{"formula": "Sr2SnO4", "sg": "Cmce", "case": "Ga substituting for Sn, 1 in 4", "xc": "r2SCAN meta-GGA", "substitution energy E_sub [eV]": 1.62}